Computed values

Compound  Space group  Functional  Remark  Formation enthalpy [eV per atom]
Mg2CdS2Se  Cmc21  GGA-PBEsol  -  -1.1
Mn6Fe2Co  Immm  GGA-PBEsol  -  0.1
monoclinic ordered Mg₀.₂₅Cd₀.₆₂₅Hg₀.₁₂₅Te  Cm, #8  optB88-vdW  doubtful: it includes the strain energy of another functional's geometry  -0.5
monoclinic SrPb₂Sn₃Se₉  C2, #5  DFT-LDA  doubtful: it includes the strain energy of another functional's geometry  -0.5
orthorhombic Nb₃AlC  Cmcm, #63  GGA-PBEsol  -  -0.5
monoclinic La₈AuZn₂  C2/m, #12  GGA-PBEsol  -  -0.2
tetragonal Ga₄Fe₄N  I4/mmm, #139  GGA-PBEsol  -  0.1
rhombohedral CoPt₂Ni₂  R3m, #160  GGA-PBEsol  -  0.0